Simulation summary

Compound & Space group & Case & Functional & Result \\
\hline
IrLaP2Ru & #119 & Mössbauer signal from 99Ru nuclei & DFT-r2SCAN & chemical isomer shift of Ru relative to ruthenium metal -0.45 mm/s; signed quadrupole coupling constant (QCC) of Ru 0.04 mm/s; ruthenium electric field gradient (V_zz) 0.48 ×10²¹ V/m²; Ru-site field-gradient asymmetry parameter 0.00 \\
TiV5W6 & #71 & - & DFT-r2SCAN & optical reflectivity R at 450 nm 54 %; optical reflectivity R at 550 nm 56 %; optical reflectivity R at 633 nm 56 %; optical reflectivity R at 650 nm 56 % \\